First-principles data

With r2SCAN, we obtain for VFeRhPt (Pmmm) a Fermi-level density of states g(EF) in the presence of SOC of 0.48 per eV per atom and an atomization energy per atom with SOC of 5.39 eV atom⁻¹.
Calculations on Ca₃Ag₂ (Immm) with r2SCAN yield a bulk resistivity times mean free path along the axis where the product is largest of 23.4 ×10⁻¹⁶ Ω m².